When the point defect C_O (4-fold site) in Ca5Ir3O12 [No. 189] (1 out of 24) is calculated with LDA (remark: doubtful: it includes the strain energy of another functional's geometry), the ΔE_sub is 5.0 eV.
When W substituting for V in V3S4 [P63/m] (1 in 12) is calculated with PET-MAD-S 1.6 (machine-learned potential), the ΔE_sub is 1.3 eV.
When the point defect P_Se (site 1 of 2) in MgScSe2 [No. 160] (1 out of 14) is calculated with r2SCAN, the ΔE_sub is 0.6 eV.
We ran PBEsol on the point defect As_Al (next to 3 C) in Al6C3N2 [No. 166] (1 out of 18) and found that its ΔE_sub is 3.2 eV.
When Zn substituting for In (site 1 of 6) in In6N3PAs2 [P3m1] (1 in 18) is calculated with PBEsol, the ΔE_sub is -0.3 eV.
When the point defect Sb_Si in ZnTiSiO5 [No. 9] (1 out of 4) is calculated with vdW-DF-cx (remark: doubtful: it includes the strain energy of another functional's geometry), the ΔE_sub is 6.7 eV.
When the point defect Na_K in K3B6O10Br [No. 160] (1 out of 6) is calculated with HSE06, the ΔE_sub is 0.4 eV.
When Cr substituting for Li (site 1 of 2) in hexagonal LiO [P63/mmc] (1 in 36) is calculated with PBEsol, the ΔE_sub is 1.3 eV.
We ran LDA on Sb substituting for Se (site 2 of 2) in Zn2SeTe [Pmm2] (1 in 6) (remark: doubtful: it includes the strain energy of another functional's geometry) and found that its ΔE_sub is 2.1 eV.
We ran MACE-MPA-0 (machine-learned potential) on the point defect Pb_Si in Cu2ZnSiSe4 (copper zinc silicon selenide) [No. 31] (1 out of 4) and found that its ΔE_sub is 1.0 eV.
When the point defect In_Ga (12-fold site) in LaRhGa5 [No. 123] (1 out of 20) is calculated with PET-MAD-S 1.6 (machine-learned potential), the ΔE_sub is 0.0 eV.
When Sb substituting for Ti in B11 TiAg [P4/nmm] (1 in 16) is calculated with PBEsol, the ΔE_sub is -0.3 eV.